W2VSnS8 [Imm2], neutral S vacancy (site 4 of 4), 24-atom cell, from the pure elements by rVV10 → formation enthalpy -0.75 eV
Hf1 Mo1 N1 [No. 156], neutral N vacancy (VN), 27-atom cell, from the pure elements by HSE06 hybrid DFT (remark: doubtful: it includes the strain energy of another functional's geometry) → formation enthalpy 2.56 eV
C5 Si3 Ti1 W1 [No. 156], neutral C vacancy (VC) (next to 1 Si and 3 Ti), 40-atom cell, from the pure elements by r2SCAN+SOC (remark: doubtful: it includes the strain energy of another functional's geometry) → formation enthalpy 1.78 eV
Al1 As1 In5 Sb5 [No. 8], neutral Sb vacancy (VSb) (site 3 of 5), 36-atom cell, from the pure elements by SG4 (remark: doubtful: it includes the strain energy of another functional's geometry) → formation enthalpy 2.68 eV
Al6 Ba2 Cu1 Pd1 [No. 166], neutral antisite Al on the Cu sublattice (AlCu), 40-atom cell, from the pure elements by DFT-LDA (remark: doubtful: it includes the strain energy of another functional's geometry) → formation enthalpy -0.03 eV
C3 N6 Sc2 [No. 12], neutral N vacancy (VN) (site 1 of 3), 33-atom cell, from the pure elements by DFT (PBEsol) → formation enthalpy 2.73 eV
Ga1 In3 Se3 Te1 [No. 31], neutral Ga interstitial ($\mathrm{Ga_{i}}$), 32-atom cell, from the pure elements by rVV10 (remark: doubtful) → formation enthalpy 0.65 eV
C1 Hf3 N4 Zr2 [No. 12], neutral N interstitial ($\mathrm{N_{i}}$), 30-atom cell, from the pure elements by r2SCAN meta-GGA (remark: doubtful: it includes the strain energy of another functional's geometry) → formation enthalpy 3.12 eV
InGaAlSb3 [P3m1], neutral In vacancy (site 2 of 2), 36-atom cell, from the pure elements by DFT (PBEsol) (remark: doubtful) → formation enthalpy 1.69 eV
Hf2Mo2C3 [P-1], neutral Hf interstitial, 35-atom cell, from the pure elements by r2SCAN meta-GGA → formation enthalpy 6.88 eV
C8 Ta5 Ti3 [No. 21], neutral antisite Ti on the Ta sublattice (TiTa) (site 2 of 4), 32-atom cell, from the pure elements by r2SCAN meta-GGA → formation enthalpy -0.68 eV
TaPt2S3Se3 [P3m1], neutral Ta vacancy, 36-atom cell, from the pure elements by r2SCAN+rVV10 → formation enthalpy 3.45 eV
Ru3CoNi2Al6 [Amm2], neutral Ru vacancy (next to 8 Al, 1 Ni and 5 Ru), 24-atom cell, from the pure elements by HSE06 hybrid DFT (remark: doubtful: it includes the strain energy of another functional's geometry) → formation enthalpy 1.83 eV
Ag3PtF7 [Cm], neutral Li interstitial, 33-atom cell, from the pure elements by r2SCAN meta-GGA (remark: doubtful: it includes the strain energy of another functional's geometry) → formation enthalpy -2.37 eV
Ga6 P5 Sb1 [No. 156], neutral antisite Ga on the P sublattice (GaP) (site 1 of 5), 48-atom cell, from the pure elements by r2SCAN meta-GGA (remark: doubtful) → formation enthalpy 1.58 eV
C3 Ge8 Si5 [No. 8], neutral C vacancy (VC) (site 1 of 3), 48-atom cell, from the pure elements by HSE06 hybrid DFT (remark: doubtful: it includes the strain energy of another functional's geometry) → formation enthalpy -0.39 eV
Mo2 Nb1 Re1 S8 [No. 25], neutral antisite Nb on the Mo sublattice (NbMo) (site 1 of 2), 24-atom cell, from the pure elements by HSE06+D3(BJ) (remark: doubtful: it includes the strain energy of another functional's geometry) → formation enthalpy -2.20 eV
Ag1 Ga1 Sc1 [No. 157], neutral interstitial H ($\mathrm{H_{i}}$), 27-atom cell, from the pure elements by DFT-LDA (remark: doubtful: it includes the strain energy of another functional's geometry) → formation enthalpy -0.55 eV
Ba4 Ca1 F10 [No. 87], neutral F vacancy (VF) (7-fold site), 30-atom cell, from the pure elements by SevenNet-l3i5 (machine-learned potential) → formation enthalpy 5.31 eV
ScPS4, neutral S vacancy (site 4 of 4) in a sheet, 36-atom cell, from the pure elements by SevenNet-0 (machine-learned potential) → formation enthalpy 1.17 eV
HfFe6Ga6 [Immm], neutral Ga vacancy (site 1 of 3), 26-atom cell, from the pure elements by PET-OMat-S (machine-learned potential) → formation enthalpy 1.48 eV
Hf1 S2 Se2 Ti1 [No. 10], neutral antisite Se on the S sublattice (SeS), 24-atom cell, from the pure elements by DFT-LDA (remark: doubtful: it includes the strain energy of another functional's geometry) → formation enthalpy 0.59 eV
Hf1 P4 Zr3 [No. 221], neutral antisite P on the Hf sublattice (PHf), 32-atom cell, from the pure elements by HSE06 hybrid DFT (remark: doubtful: it includes the strain energy of another functional's geometry) → formation enthalpy 4.41 eV
Au4InBiSb2 [I4/mmm], neutral Sb vacancy, 32-atom cell, from the pure elements by DFT-LDA (remark: doubtful: it includes the strain energy of another functional's geometry) → formation enthalpy 1.21 eV